{"compound": "hexagonal ReWS₄", "space_group": "P6̄m2, No. 187", "system": "at 2 GPa", "method": "r2SCAN", "mean density of states in a window of roughly ±0.2 eV centred on EF [states/eV per atom]": 0.565}
{"compound": "bct Sn", "space_group": "I4/mmm", "method": "WC", "mean density of states in a window of roughly ±0.2 eV centred on EF [states/eV per atom]": 0.555, "average Fermi velocity [10⁵ m/s]": 15.11}
{"compound": "Hg6Sb3As", "space_group": "R-3m", "system": "on the lattice of Cd6Sb3As", "method": "PBEsol", "remark": "doubtful", "mean density of states in a window of roughly ±0.2 eV centred on EF [states/eV per atom]": 0.441}
{"compound": "Mo", "method": "r2SCAN", "mean density of states in a window of roughly ±0.2 eV centred on EF [states/eV per atom]": 0.570, "average Fermi velocity [10⁵ m/s]": 8.311}
{"compound": "tetragonal MoTaC₂", "space_group": "P4/mmm, No. 123", "method": "WC", "mean density of states in a window of roughly ±0.2 eV centred on EF [states/eV per atom]": 0.455, "average Fermi velocity [10⁵ m/s]": 6.934}
{"compound": "body-centered cubic Ni", "method": "LDA", "mean density of states in a window of roughly ±0.2 eV centred on EF [states/eV per atom]": 1.867, "average Fermi velocity [10⁵ m/s]": 2.856}
{"compound": "monoclinic ordered Ta₀.₅Nb₁.₅Se₃", "space_group": "Pm, No. 6", "system": "-1% biaxial strain in the (001) plane", "method": "PBEsol", "mean density of states in a window of roughly ±0.2 eV centred on EF [states/eV per atom]": 0.414, "strain-induced change in total energy [meV/atom]": 2.115, "mean in-plane normal stress in the tension-positive convention [GPa]": -1.553}
{"compound": "rhombohedral FeCr₃Si₄", "space_group": "R3, No. 146", "method": "PBE", "mean density of states in a window of roughly ±0.2 eV centred on EF [states/eV per atom]": 0.713, "electron spin polarization in an energy window around EF [%]": -8.36, "maximum atom-resolved spin moment [μB]": 0.847}
{"compound": "hexagonal MoTaSe₄", "space_group": "P6̄m2, No. 187", "system": "+3% uniaxial strain along [11-20]", "method": "LAK", "mean density of states in a window of roughly ±0.2 eV centred on EF [states/eV per atom]": 0.393}
{"compound": "alpha-Ti", "space_group": "P6₃/mmc, No. 194", "method": "PBE", "mean density of states in a window of roughly ±0.2 eV centred on EF [states/eV per atom]": 1.106, "average Fermi velocity [10⁵ m/s]": 2.685}
{"compound": "ThTc2Si2", "space_group": "I4/mmm", "system": "+1.6% biaxial strain in the (001) plane, other dimensions held", "method": "optB86b-vdW", "mean density of states in a window of roughly ±0.2 eV centred on EF [states/eV per atom]": 0.991, "mean in-plane normal stress in the tension-positive convention [GPa]": 4.845}
{"compound": "trigonal TaSi₄C₅", "space_group": "P3m1, No. 156", "system": "-0.75% biaxial strain in the (0001) plane", "method": "GFN1-xTB (tight binding)", "mean density of states in a window of roughly ±0.2 eV centred on EF [states/eV per atom]": 0.361, "strain-induced change in total energy [meV/atom]": 1.805, "mean in-plane normal stress in the tension-positive convention [GPa]": -3.127}
{"compound": "tetragonal IrO₂", "space_group": "P4₂/mnm, No. 136", "system": "at 4 GPa", "method": "PBE", "mean density of states in a window of roughly ±0.2 eV centred on EF [states/eV per atom]": 0.470}
{"compound": "tetragonal WSe₃", "space_group": "P4/nmm, No. 129", "method": "revPBE", "remark": "doubtful", "mean density of states in a window of roughly ±0.2 eV centred on EF [states/eV per atom]": 0.325}
{"compound": "HfNbC2", "space_group": "R-3m", "method": "PBE", "mean density of states in a window of roughly ±0.2 eV centred on EF [states/eV per atom]": 0.321, "average Fermi velocity [10⁵ m/s]": 6.299}
{"compound": "cubic Pb₃In", "space_group": "Fm3̄m, No. 225", "method": "PBE", "mean density of states in a window of roughly ±0.2 eV centred on EF [states/eV per atom]": 0.629}
{"compound": "orthorhombic Al₂TaTi", "space_group": "Pmmm, No. 47", "method": "WC", "mean density of states in a window of roughly ±0.2 eV centred on EF [states/eV per atom]": 0.649, "average Fermi velocity [10⁵ m/s]": 4.108}
{"compound": "tetragonal MnAgSrAs₂", "space_group": "I4̄m2, No. 119", "method": "PBEsol", "mean density of states in a window of roughly ±0.2 eV centred on EF [states/eV per atom]": 0.283, "electron spin polarization in an energy window around EF [%]": 51.76, "maximum atom-resolved spin moment [μB]": 3.559}
{"compound": "monoclinic Ga₃Ag₃Ca₂", "space_group": "Pm, No. 6", "method": "LAK", "mean density of states in a window of roughly ±0.2 eV centred on EF [states/eV per atom]": 0.421}
{"compound": "orthorhombic TaScLa₂", "space_group": "Pmm2, No. 25", "method": "PBE", "mean density of states in a window of roughly ±0.2 eV centred on EF [states/eV per atom]": 1.254, "average Fermi velocity [10⁵ m/s]": 2.519}
{"compound": "orthorhombic RhPdCoFe", "space_group": "Pmmm, No. 47", "system": "on the lattice of FeCoPdNi", "method": "vdW-DF-cx", "mean density of states in a window of roughly ±0.2 eV centred on EF [states/eV per atom]": 1.063, "average Fermi velocity [10⁵ m/s]": 3.097, "electron spin polarization in an energy window around EF [%]": 2.05, "maximum atom-resolved spin moment [μB]": 2.692}
{"compound": "PtNi3Al4", "space_group": "R3", "system": "at 6 GPa", "method": "PBEsol", "mean density of states in a window of roughly ±0.2 eV centred on EF [states/eV per atom]": 0.242}
{"compound": "trigonal Ni₂Rh", "space_group": "P3̄m1, No. 164", "method": "PBEsol", "mean density of states in a window of roughly ±0.2 eV centred on EF [states/eV per atom]": 1.665, "average Fermi velocity [10⁵ m/s]": 2.699, "electron spin polarization in an energy window around EF [%]": -42.25, "maximum atom-resolved spin moment [μB]": 0.758}
{"compound": "ZrTi4N5", "space_group": "R-3m", "system": "+1.6% biaxial strain in the (10-10) plane", "method": "BLYP", "mean density of states in a window of roughly ±0.2 eV centred on EF [states/eV per atom]": 0.446}